Relaxed structures from a DFT study of these cases:
- an O vacancy with added H near the interface of monoclinic HfO2(001) on amorphous SiO2
- an O vacancy near the interface of monoclinic HfO2(001) on amorphous SiO2

They can include metastable forms and reference structures, such as a clean host or a free molecule. Learned potentials proposed many of the starting structures, and made any amorphous part.

A periodic cell (HHf50O177Si39, charge +1), relaxed in r2SCAN:
267
Lattice="11.4649 0 0 0.1224 11.5557 0 0 0 26.6217" pbc="T T T"
O 10.495 1.838 0.086
O 0.499 4.064 0.083
O 1.079 6.686 0.115
O 7.847 8.777 0.059
O 3.44 11.306 0.081
O 2.874 8.583 0.153
O 6.16 4.214 0.314
O 2.783 2.284 0.531
O 9.621 5.322 0.522
O 0.587 9.284 0.512
O 7.451 0.209 0.632
Hf 5.673 11.418 0.661
Hf 9.992 9.003 0.962
Hf 3.721 6.836 1.055
Hf 0.773 2.237 1.224
Hf 7.781 4.48 1.247
Hf 9.138 0.767 1.379
Hf 4.733 3.208 1.385
Hf 2.37 10.101 1.536
Hf 0.141 5.59 1.57
Hf 6.777 7.987 1.586
O 1.163 0.297 1.76
O 8.306 2.655 1.786
O 3.651 4.945 1.763
O 5.812 9.68 1.858
O 10.618 7.36 1.997
O 5.46 1.435 2.354
O 7.666 6.168 2.447
O 10.133 10.665 2.399
O 0.925 3.776 2.553
O 3.314 8.362 2.611
O 10.808 1.745 2.733
O 8.557 8.653 2.701
O 6.305 3.966 2.824
O 1.659 6.288 2.824
O 3.833 11.002 2.759
O 3.568 2.9 3.234
O 10.296 5.104 3.208
O 8.147 0.532 3.265
O 1.261 9.739 3.284
Hf 0.211 0.008 3.658
Hf 7.16 2.248 3.676
Hf 2.605 4.646 3.705
Hf 9.484 6.962 3.697
O 6.075 7.701 3.663
Hf 4.741 9.449 3.744
Hf 3.966 1.1 4.03
Hf 8.685 10.292 4.088
Hf 10.857 3.356 4.154
Hf 6.333 5.564 4.2
Hf 1.756 7.93 4.153
H 6.675 8.231 4.233
O 1.933 0.817 4.385
O 4.33 5.463 4.434
O 6.637 10.013 4.44
O 8.847 3.03 4.5
O 11.207 7.552 4.56
O 5.87 1.32 5.032
O 10.548 10.541 5.041
O 1.309 3.648 5.101
O 8.23 5.911 5.108
O 3.656 8.283 5.164
O 11.146 1.465 5.331
O 4.36 10.766 5.337
O 6.595 3.795 5.385
O 2.076 6.083 5.413
O 8.916 8.377 5.353
O 3.592 2.054 5.901
O 1.351 8.95 5.937
O 8.275 11.288 5.911
O 10.499 4.373 5.96
O 5.97 6.562 6.056
Hf 1.583 1.74 6.29
Hf 6.28 10.954 6.306
Hf 8.492 4.041 6.362
Hf 3.939 6.362 6.388
Hf 10.834 8.608 6.35
Hf 9.902 0.407 6.715
Hf 5.316 2.741 6.734
Hf 0.778 5.059 6.799
Hf 7.705 7.32 6.819
Hf 3.098 9.655 6.763
O 2.127 11.443 7.025
O 8.967 2.223 7.126
O 4.36 4.528 7.12
O 6.706 9.104 7.081
O 11.311 6.848 7.231
O 10.878 10.263 7.641
O 6.209 1.032 7.655
O 1.653 3.343 7.709
O 8.581 5.631 7.778
O 4.006 7.947 7.768
O 0.093 1.284 7.944
O 4.779 10.51 7.922
O 7.014 3.611 7.994
O 2.446 5.91 8.041
O 9.348 8.182 8.025
O 8.824 0.071 8.514
O 4.281 2.427 8.538
O 2.012 9.298 8.512
O 11.16 4.702 8.623
O 6.673 7.025 8.691
Hf 7.913 1.862 8.916
Hf 1.083 11.112 8.883
Hf 3.32 4.205 8.984
Hf 5.666 8.799 8.95
Hf 10.234 6.506 9.084
Hf 4.701 0.588 9.293
Hf 0.16 2.886 9.381
Hf 9.382 9.82 9.366
Hf 7.101 5.192 9.457
Hf 2.497 7.548 9.469
O 2.703 0.252 9.656
O 7.39 9.535 9.712
O 9.636 2.432 9.866
O 5.093 4.881 9.858
O 0.532 7.091 9.923
O 11.265 10.123 10.203
O 6.591 0.832 10.252
O 2.028 3.171 10.3
O 8.972 5.375 10.412
O 4.438 7.727 10.392
O 0.458 0.986 10.543
O 7.334 3.284 10.541
O 5.133 10.226 10.508
O 2.833 5.598 10.641
O 9.692 7.92 10.716
O 4.316 1.608 11.069
O 2.116 8.828 11.112
O 8.969 10.948 11.131
O 11.255 3.852 11.263
Hf 2.311 1.2 11.535
O 6.715 6.093 11.518
Hf 9.217 3.612 11.608
Hf 4.708 5.904 11.646
Hf 7.059 10.452 11.604
Hf 0.117 8.242 11.719
Hf 6.13 2.182 11.805
Hf 10.752 11.528 11.838
Hf 3.863 9.454 11.91
Hf 1.555 4.582 12.045
O 3.028 11.132 12.343
Hf 8.411 7.015 12.382
O 7.519 8.743 12.352
O 5.004 3.84 12.492
O 1.466 6.869 12.58
O 10.994 9.824 12.709
O 9.639 1.649 12.796
O 2.537 2.877 12.847
O 7.214 0.655 12.88
O 4.016 7.691 13.001
O 0.702 0.65 13.138
O 7.606 3.06 13.055
O 9.354 4.922 13.104
O 5.463 10.495 13.085
O 10.482 7.058 13.157
O 3.285 5.378 13.281
O 4.773 1.575 13.607
Si 3.993 3.083 13.552
Si 2.719 6.874 13.602
Si 8.25 1.693 13.656
O 0.476 4.769 13.662
Si 10.59 5.579 13.946
Si 5.034 0.028 14.25
O 1.604 9.82 14.258
O 8.069 6.926 14.352
Si 0.843 11.29 14.466
O 3.874 3.497 15.062
O 2.305 7.402 15.076
O 3.935 10.991 15.085
O 10.797 11.034 15.051
O 8.207 1.666 15.277
O 6.141 0.24 15.393
O 10.419 5.413 15.545
Si 1.597 8.793 15.532
O 8.943 9.13 15.515
O 1.545 0.422 15.7
Si 8.212 7.681 15.756
O 11.504 8.627 15.906
Si 10.341 9.773 15.982
Si 6.891 1.383 16.241
Si 2.907 11.114 16.312
O 5.999 2.74 16.423
O 6.749 7.874 16.389
Si 4.605 3.584 16.489
O 2.409 9.601 16.693
O 4.774 5.165 16.757
O 9.017 6.923 16.973
Si 10.247 5.884 17.081
O 3.537 2.978 17.527
O 10.233 10.299 17.489
O 3.437 0.321 17.563
O 0.13 6.616 17.597
O 4.555 7.721 17.631
O 7.207 0.785 17.707
Si 6.065 8.329 17.764
Si 4.185 6.159 17.902
O 6.304 9.916 17.857
O 2.604 5.997 18.079
O 10.009 4.7 18.206
Si 3.087 1.69 18.373
O 1.509 1.692 18.686
Si 7.034 11.079 18.715
Si 1.204 6.376 18.773
Si 10.069 10.565 19.061
O 4.947 5.676 19.245
O 6.634 7.705 19.166
O 10.749 0.356 19.435
O 8.471 10.669 19.363
O 3.984 1.731 19.699
Si 10.712 4.378 19.664
O 0.661 5.171 19.706
O 1.37 7.707 19.658
Si 0.384 1.462 19.833
O 10.763 9.364 19.909
O 5.958 11.382 19.882
O 11.01 2.826 19.958
Si 6.122 6.444 20.036
O 7.365 5.463 20.302
Si 0.745 8.917 20.499
O 1.825 10.136 20.458
Si 4.827 0.786 20.691
O 9.791 4.857 20.911
O 1.182 1.015 21.198
O 5.84 1.717 21.527
Si 8.324 5.027 21.525
O 5.451 6.828 21.477
O 3.684 0 21.568
Si 2.2 11.255 21.585
O 5.172 4.194 21.981
O 7.726 3.626 22.142
O 0.565 8.49 22.061
Si 6.229 3.022 22.365
Si 5.027 5.705 22.56
O 8.318 6.218 22.656
O 1.721 10.632 23.031
O 3.573 5.875 23.193
Si 0.771 9.344 23.415
O 6.035 5.796 23.827
O 6.054 2.513 23.908
Si 7.403 6.613 23.944
O 10.798 9.81 23.977
O 7.077 8.177 24.191
O 10.136 0.711 24.33
O 11.348 2.995 24.408
O 1.764 4.828 24.531
O 8.285 10.41 24.489
O 3.539 1.449 24.604
O 1.382 8.426 24.604
Si 3.304 5.248 24.67
O 10.691 5.479 24.756
Si 9.814 10.77 24.795
Si 4.816 2.448 24.915
O 4.148 3.904 25.026
Si 0.359 4.388 25.095
Si 11.117 1.623 25.189
Si 7.238 9.417 25.232
O 8.135 6.056 25.285
O 1.131 1.047 25.677
O 5.921 10.216 25.681
Si 9.674 6.222 25.76
O 3.692 6.283 25.817
Si 2.757 1.089 25.979
O 10.097 7.745 25.985
Si 1.386 8.175 26.194
O 5.245 1.835 26.381
O 9.955 10.758 26.423

A periodic cell (HHf50O177Si39, net moment 1 μB), relaxed in r2SCAN:
267
Lattice="11.4649 0 0 0.1224 11.5557 0 0 0 26.6217" pbc="T T T"
O 10.493 1.843 0.093
O 0.509 4.063 0.084
O 1.097 6.659 0.102
O 2.901 8.54 0.112
O 7.888 8.812 0.117
O 3.424 11.287 0.067
O 6.095 4.099 0.263
O 2.762 2.282 0.513
O 9.611 5.322 0.54
O 0.601 9.276 0.53
O 7.442 0.22 0.631
Hf 5.668 11.353 0.696
Hf 9.941 9.013 0.99
Hf 0.765 2.232 1.238
Hf 7.674 4.575 1.214
Hf 3.756 6.905 1.169
Hf 9.095 0.819 1.403
Hf 4.708 3.179 1.396
Hf 0.134 5.599 1.596
Hf 6.74 7.828 1.621
Hf 2.383 10.1 1.553
O 3.665 4.966 1.738
O 1.18 0.302 1.773
O 8.277 2.72 1.789
O 5.79 9.67 1.831
O 10.631 7.369 2.005
O 5.453 1.436 2.366
O 10.119 10.702 2.397
O 0.918 3.772 2.55
O 7.774 6.141 2.578
O 3.265 8.351 2.593
O 10.805 1.755 2.742
O 8.598 8.669 2.722
O 6.256 4.026 2.809
O 3.842 10.962 2.775
O 1.653 6.275 2.853
O 3.523 2.865 3.223
O 8.134 0.571 3.283
O 10.347 5.136 3.258
O 1.247 9.744 3.283
O 5.821 7.523 3.445
Hf 0.199 0.006 3.66
Hf 7.148 2.312 3.665
Hf 2.606 4.627 3.711
Hf 9.47 6.986 3.716
Hf 4.859 9.353 3.726
Hf 3.971 1.059 4.025
Hf 8.668 10.295 4.076
Hf 10.852 3.37 4.158
Hf 6.319 5.665 4.199
Hf 1.745 7.937 4.161
O 1.929 0.797 4.401
O 6.653 10.02 4.438
O 8.849 3.055 4.506
O 4.309 5.383 4.493
O 11.218 7.567 4.582
O 5.866 1.326 5.028
O 10.545 10.549 5.045
O 1.308 3.647 5.108
O 8.226 5.935 5.166
O 3.646 8.259 5.158
O 11.144 1.47 5.339
O 4.379 10.733 5.338
O 6.598 3.791 5.387
O 2.057 6.088 5.434
O 8.937 8.397 5.38
O 3.592 2.052 5.9
O 1.356 8.976 5.942
O 8.276 11.296 5.92
O 10.498 4.372 5.982
O 5.95 6.61 6.053
Hf 1.587 1.74 6.284
Hf 6.281 10.965 6.288
Hf 8.48 4.061 6.359
Hf 3.925 6.361 6.384
Hf 10.838 8.622 6.352
Hf 9.896 0.416 6.706
Hf 5.316 2.749 6.713
Hf 3.114 9.658 6.739
Hf 0.772 5.065 6.799
Hf 7.701 7.346 6.801
O 2.139 11.449 7.036
O 8.965 2.233 7.131
O 4.37 4.537 7.146
O 6.711 9.128 7.099
O 11.311 6.857 7.245
O 10.877 10.28 7.649
O 6.21 1.048 7.654
O 1.653 3.353 7.716
O 8.578 5.649 7.799
O 4.004 7.96 7.771
O 4.779 10.524 7.93
O 0.099 1.292 7.95
O 7.015 3.628 7.999
O 9.349 8.195 8.039
O 2.447 5.919 8.053
O 8.822 0.082 8.522
O 4.277 2.429 8.54
O 2.013 9.304 8.513
O 11.158 4.71 8.641
O 6.662 7.033 8.692
Hf 7.912 1.874 8.905
Hf 5.666 8.81 8.942
Hf 1.089 11.114 8.875
Hf 3.324 4.209 8.98
Hf 10.232 6.517 9.08
Hf 4.706 0.597 9.284
Hf 0.164 2.891 9.375
Hf 7.103 5.205 9.447
Hf 9.383 9.835 9.358
Hf 2.497 7.56 9.457
O 2.708 0.251 9.668
O 7.394 9.535 9.726
O 9.637 2.441 9.871
O 5.095 4.887 9.868
O 0.533 7.105 9.929
O 11.264 10.126 10.208
O 6.593 0.837 10.253
O 2.027 3.171 10.307
O 8.966 5.39 10.431
O 4.431 7.732 10.397
O 0.462 0.99 10.547
O 7.335 3.292 10.542
O 5.137 10.23 10.514
O 2.83 5.599 10.647
O 9.692 7.923 10.731
O 4.32 1.617 11.074
O 2.114 8.845 11.115
O 8.97 10.955 11.14
O 11.257 3.861 11.271
Hf 2.317 1.203 11.528
O 6.713 6.111 11.527
Hf 9.22 3.622 11.601
Hf 4.708 5.916 11.638
Hf 7.063 10.452 11.604
Hf 0.121 8.253 11.715
Hf 6.134 2.19 11.796
Hf 10.755 11.532 11.834
Hf 3.859 9.462 11.904
Hf 1.559 4.584 12.038
Hf 8.421 7.019 12.365
O 7.535 8.75 12.369
O 3.036 11.143 12.362
O 5.008 3.843 12.501
O 1.469 6.884 12.584
O 11.005 9.835 12.72
O 9.642 1.649 12.803
O 2.537 2.879 12.848
O 7.211 0.661 12.884
O 4.016 7.71 13.011
O 0.7 0.657 13.147
O 7.608 3.067 13.055
O 9.364 4.92 13.112
O 5.468 10.49 13.092
O 10.49 7.063 13.165
O 3.292 5.389 13.285
Si 3.994 3.08 13.546
O 4.776 1.576 13.612
Si 2.723 6.883 13.6
Si 8.251 1.699 13.651
O 0.491 4.78 13.67
Si 10.601 5.583 13.943
Si 5.036 0.029 14.245
O 1.608 9.824 14.268
O 8.084 6.922 14.35
Si 0.842 11.292 14.466
O 3.862 3.482 15.063
O 2.312 7.403 15.083
O 3.94 10.996 15.093
O 10.802 11.034 15.068
O 8.204 1.673 15.277
O 6.139 0.239 15.397
O 10.429 5.412 15.549
Si 1.604 8.794 15.535
O 8.95 9.129 15.538
O 1.543 0.422 15.707
Si 8.221 7.674 15.749
O 11.513 8.624 15.918
Si 10.351 9.771 15.993
Si 6.89 1.385 16.235
Si 2.907 11.116 16.312
O 5.996 2.741 16.429
O 6.752 7.87 16.376
Si 4.599 3.581 16.481
O 4.761 5.168 16.737
O 2.415 9.602 16.7
O 9.013 6.913 16.977
Si 10.249 5.88 17.08
O 3.541 2.983 17.536
O 10.251 10.295 17.504
O 3.436 0.323 17.569
O 0.128 6.616 17.607
O 4.562 7.721 17.631
O 7.21 0.786 17.705
Si 6.076 8.324 17.751
Si 4.186 6.158 17.888
O 6.316 9.909 17.859
O 2.606 6.003 18.089
O 10.017 4.695 18.211
Si 3.094 1.691 18.379
O 1.518 1.696 18.701
Si 7.041 11.08 18.71
Si 1.204 6.38 18.778
O 6.658 7.686 19.143
Si 10.078 10.566 19.071
O 4.961 5.659 19.219
O 10.755 0.358 19.449
O 8.477 10.674 19.364
O 3.995 1.731 19.704
Si 10.717 4.377 19.671
O 0.664 5.175 19.715
O 1.369 7.711 19.663
Si 0.394 1.461 19.848
O 10.764 9.368 19.931
O 5.964 11.379 19.877
O 11.021 2.828 19.973
Si 6.14 6.424 20.004
O 7.368 5.431 20.283
Si 0.748 8.917 20.514
O 1.828 10.136 20.464
Si 4.836 0.78 20.693
O 9.792 4.857 20.916
O 1.192 1.012 21.211
O 5.458 6.823 21.438
O 5.851 1.704 21.535
Si 8.321 5.02 21.525
Si 2.208 11.248 21.596
O 3.816 11.547 21.566
O 5.191 4.185 21.962
O 0.583 8.483 22.073
O 7.731 3.617 22.151
Si 6.237 3.008 22.376
Si 5.047 5.698 22.518
O 8.279 6.225 22.631
O 1.744 10.616 23.038
O 3.56 5.851 23.11
Si 0.78 9.337 23.434
O 6.002 5.833 23.815
O 6.03 2.527 23.917
Si 7.404 6.608 23.959
O 10.812 9.814 23.979
O 7.088 8.16 24.244
O 10.128 0.704 24.333
O 11.345 2.981 24.414
O 1.727 4.831 24.495
O 8.298 10.382 24.501
O 3.504 1.468 24.585
Si 3.264 5.18 24.553
O 1.398 8.41 24.613
O 10.687 5.475 24.763
Si 9.82 10.761 24.817
Si 4.799 2.432 24.936
O 4.122 3.914 25.012
Si 0.332 4.375 25.112
Si 11.11 1.608 25.203
O 8.157 5.986 25.243
H 3.882 7.216 25.197
Si 7.268 9.403 25.3
O 3.707 6.37 25.64
O 1.122 1.018 25.664
O 5.926 10.196 25.677
Si 9.671 6.216 25.783
Si 2.748 1.076 25.978
O 10.099 7.738 25.989
Si 1.367 8.165 26.221
O 5.187 1.79 26.378
O 9.98 10.757 26.431

A periodic cell (HHf50O177Si39, net moment 1 μB), relaxed in r2SCAN:
267
Lattice="11.4649 0 0 0.1224 11.5557 0 0 0 26.6217" pbc="T T T"
O 10.484 1.851 0.086
O 0.51 4.066 0.09
O 6.091 4.222 0.132
O 1.067 6.684 0.105
O 2.887 8.571 0.139
O 7.886 8.823 0.112
O 3.434 11.295 0.094
O 2.768 2.282 0.526
O 9.627 5.336 0.543
O 0.591 9.287 0.519
O 7.426 0.214 0.645
Hf 5.656 11.325 0.68
Hf 9.957 9.019 0.98
Hf 3.778 6.863 1.062
Hf 0.751 2.234 1.237
Hf 7.76 4.636 1.23
Hf 9.091 0.815 1.382
Hf 4.632 3.135 1.448
Hf 0.158 5.61 1.593
Hf 6.767 7.82 1.611
Hf 2.379 10.08 1.562
O 8.236 2.734 1.725
O 1.178 0.311 1.777
O 3.683 4.944 1.793
O 5.775 9.638 1.807
O 10.633 7.373 2.005
O 5.436 1.437 2.384
O 10.11 10.71 2.391
O 0.924 3.769 2.555
O 7.814 6.129 2.591
O 3.264 8.355 2.599
O 10.787 1.765 2.731
O 6.253 4.028 2.741
O 8.599 8.667 2.717
O 3.851 10.955 2.778
O 1.657 6.272 2.856
O 3.501 2.838 3.208
O 10.35 5.137 3.248
O 8.138 0.59 3.275
O 1.231 9.743 3.283
O 5.849 7.521 3.435
Hf 7.135 2.316 3.648
Hf 0.195 0.01 3.651
Hf 2.607 4.637 3.715
Hf 9.492 6.996 3.724
Hf 4.852 9.335 3.714
Hf 3.969 1.029 4.042
Hf 8.664 10.303 4.066
Hf 10.855 3.374 4.152
Hf 6.316 5.662 4.193
Hf 1.767 7.941 4.151
O 1.927 0.786 4.408
O 6.651 10.029 4.42
O 8.841 3.073 4.473
O 4.318 5.363 4.503
O 11.234 7.564 4.582
O 5.869 1.327 5.025
O 10.543 10.552 5.038
O 1.308 3.646 5.111
O 8.226 5.937 5.161
O 3.659 8.251 5.163
O 11.141 1.474 5.33
O 4.378 10.729 5.334
O 6.592 3.788 5.358
O 2.066 6.085 5.429
O 8.946 8.399 5.375
O 3.59 2.054 5.896
O 1.366 8.98 5.934
O 8.276 11.294 5.912
O 10.496 4.372 5.975
O 5.954 6.607 6.043
Hf 1.583 1.739 6.283
Hf 8.479 4.063 6.343
Hf 10.849 8.623 6.347
Hf 6.284 10.961 6.282
Hf 3.928 6.358 6.387
Hf 9.897 0.415 6.698
Hf 5.316 2.747 6.709
Hf 3.117 9.657 6.742
Hf 0.773 5.064 6.797
Hf 7.706 7.345 6.794
O 2.145 11.451 7.038
O 8.959 2.231 7.112
O 4.375 4.535 7.147
O 6.712 9.124 7.089
O 11.315 6.857 7.24
O 6.209 1.045 7.646
O 10.881 10.281 7.642
O 1.655 3.351 7.715
O 8.58 5.646 7.789
O 4.005 7.957 7.772
O 0.098 1.292 7.943
O 4.783 10.52 7.927
O 7.013 3.628 7.983
O 2.448 5.917 8.048
O 9.351 8.194 8.033
O 8.823 0.082 8.512
O 4.279 2.426 8.535
O 2.012 9.303 8.509
O 11.161 4.71 8.634
O 6.664 7.032 8.683
Hf 7.912 1.874 8.895
Hf 5.668 8.808 8.939
Hf 1.09 11.115 8.873
Hf 3.326 4.207 8.978
Hf 10.233 6.516 9.076
Hf 4.705 0.595 9.28
Hf 0.165 2.891 9.373
Hf 7.105 5.204 9.439
Hf 9.384 9.834 9.353
Hf 2.498 7.558 9.456
O 2.708 0.249 9.668
O 7.395 9.535 9.719
O 9.637 2.442 9.859
O 5.098 4.887 9.863
O 0.533 7.104 9.923
O 6.594 0.838 10.244
O 11.264 10.126 10.202
O 2.029 3.17 10.306
O 8.967 5.386 10.419
O 4.434 7.732 10.394
O 0.462 0.99 10.543
O 7.335 3.291 10.531
O 5.138 10.229 10.51
O 2.832 5.598 10.641
O 9.692 7.921 10.726
O 4.321 1.613 11.072
O 2.114 8.843 11.111
O 8.97 10.957 11.131
O 11.257 3.858 11.265
Hf 2.317 1.203 11.53
O 6.716 6.111 11.521
Hf 9.219 3.623 11.594
Hf 4.71 5.915 11.633
Hf 7.063 10.454 11.598
Hf 0.119 8.252 11.71
Hf 6.134 2.19 11.79
Hf 10.754 11.533 11.829
Hf 3.86 9.463 11.902
Hf 1.561 4.583 12.035
Hf 8.418 7.022 12.37
O 7.533 8.754 12.365
O 3.034 11.142 12.359
O 5.01 3.844 12.49
O 1.467 6.879 12.573
O 10.999 9.834 12.712
O 9.641 1.65 12.796
O 7.211 0.662 12.875
O 2.541 2.88 12.851
O 7.609 3.068 13.048
O 4.013 7.711 13.008
O 0.698 0.654 13.144
O 9.362 4.924 13.104
O 5.467 10.494 13.085
O 10.487 7.065 13.164
O 3.291 5.389 13.274
Si 4.001 3.087 13.546
O 4.776 1.579 13.614
Si 8.25 1.7 13.646
Si 2.72 6.882 13.592
O 0.488 4.778 13.662
Si 10.599 5.583 13.939
Si 5.034 0.029 14.243
O 1.601 9.817 14.26
O 8.072 6.926 14.352
Si 0.837 11.286 14.462
O 3.893 3.517 15.055
O 2.3 7.395 15.074
O 3.937 10.993 15.085
O 10.795 11.03 15.06
O 8.203 1.669 15.27
O 6.141 0.231 15.391
O 10.427 5.412 15.543
Si 1.595 8.787 15.529
O 8.939 9.128 15.538
O 1.54 0.412 15.704
Si 8.212 7.673 15.755
O 11.503 8.622 15.912
Si 10.342 9.769 15.989
Si 6.892 1.373 16.234
Si 2.904 11.105 16.307
O 5.997 2.727 16.435
O 6.748 7.86 16.397
Si 4.606 3.576 16.489
O 2.412 9.591 16.691
O 4.783 5.151 16.789
O 9.013 6.911 16.975
Si 10.248 5.877 17.076
O 3.524 2.961 17.509
O 10.245 10.297 17.499
O 3.432 0.305 17.567
O 0.124 6.616 17.604
O 4.555 7.71 17.643
O 7.216 0.769 17.699
Si 6.068 8.312 17.774
Si 4.179 6.15 17.92
O 6.308 9.898 17.872
O 2.595 5.99 18.081
O 10.014 4.689 18.2
Si 3.084 1.677 18.368
O 1.508 1.68 18.687
Si 7.038 11.072 18.714
Si 1.198 6.376 18.778
Si 10.073 10.559 19.068
O 6.636 7.68 19.173
O 4.918 5.678 19.278
O 10.746 0.352 19.449
O 8.474 10.662 19.366
O 3.987 1.731 19.69
Si 10.709 4.372 19.663
O 0.653 5.174 19.713
O 1.372 7.707 19.66
Si 0.387 1.455 19.84
O 10.765 9.359 19.918
O 5.964 11.389 19.878
O 11.017 2.823 19.958
Si 6.118 6.425 20.051
O 7.349 5.421 20.29
Si 0.748 8.915 20.509
O 1.826 10.136 20.458
Si 4.829 0.79 20.688
O 9.779 4.844 20.903
O 1.188 1.013 21.202
O 5.836 1.724 21.525
Si 8.312 5.01 21.522
O 5.478 6.818 21.501
O 3.688 -0.001 21.559
Si 2.204 11.25 21.59
O 5.182 4.193 22.018
O 0.574 8.488 22.068
O 7.727 3.612 22.16
Si 6.23 3.009 22.393
Si 5.039 5.706 22.591
O 8.295 6.22 22.626
O 1.734 10.625 23.032
O 3.578 5.896 23.199
Si 0.776 9.342 23.429
O 6.06 2.473 23.925
O 6.043 5.8 23.863
Si 7.427 6.605 23.953
O 10.804 9.823 23.971
O 7.127 8.159 24.235
O 10.132 0.715 24.326
O 11.346 2.993 24.415
O 1.756 4.814 24.503
O 8.294 10.401 24.498
O 3.541 1.416 24.616
O 1.383 8.423 24.611
Si 3.288 5.231 24.659
O 10.711 5.483 24.768
Si 9.818 10.772 24.807
Si 4.814 2.415 24.934
O 4.142 3.878 24.948
Si 0.363 4.382 25.109
Si 11.109 1.621 25.197
O 8.18 5.976 25.243
Si 7.273 9.405 25.287
O 1.123 1.035 25.675
O 5.93 10.203 25.663
O 3.714 6.209 25.838
Si 9.694 6.228 25.77
Si 2.746 1.068 25.99
O 10.089 7.753 25.981
Si 1.385 8.178 26.21
H 5.75 5.018 26.314
O 5.222 1.845 26.417
O 9.969 10.775 26.427
